Calculated properties

Y6MoO12 (yttrium molybdenum oxide) in R-3, no. 148; DFT-PBE (remark: doubtful); electron effective mass m*: 3.72 m_e
low cristobalite (SiO2), at a pressure of 10 GPa; DFT-PBEsol; electron effective mass m*: 0.46 m_e; vs measured: SiO2 (amorphous): electron mass = 0.5 m_e (film, tunnelling effective mass, thermally grown thin oxide, Fowler-Nordheim tunnelling)
Ag5FI4 in I4/mmm, no. 139; GFN1-xTB (tight binding); electron effective mass m*: 0.59 m_e
ordered SnS0.5Se1.5 in P3m1, no. 156, biaxially strained by -1.5% in the (0001) plane; PBE+D3(BJ); electron effective mass m*: 0.30 m_e
ordered In0.625Ga0.375Se in C2, no. 5; AM05; electron effective mass m*: 0.33 m_e
ordered AlP0.75As0.25 in R3m, no. 160; WC; electron effective mass m*: 0.32 m_e
ordered In0.5Al0.5SnO3 in R3, no. 146, biaxially strained by -0.5% in the (0001) plane; DFT-PBEsol; electron effective mass m*: 1.34 m_e
Y2Sc2InN5 (yttrium scandium indium nitride) in C2/m, no. 12; DFT-PBEsol; electron effective mass m*: 0.35 m_e